First-principles data

the transition state for conversion of WHCl₄ and H₂ into WH₂Cl₃ and HCl by homogeneous vapor-phase protonolysis (doublet pathway) was studied in ωB97X-V, where its W-Cl distance (breaking bond) equals 2.57 Å, its W-Cl Mayer bond order (breaking bond) equals 0.58, its H-H distance (breaking bond) equals 1.06 Å, its H-H Mayer bond order (breaking bond) equals 0.30, its W-H distance (forming bond) equals 1.79 Å and its W-H Mayer bond order (forming bond) equals 0.59.